With HISS, we obtain for Ca2Rh (I4/mcm, #140) a density of electronic states g(E) within roughly 0.2 eV on either side of the Fermi level of 0.448 states/eV per atom and a total energy with respect to the Fm-3m structure of -115.4 meV/atom.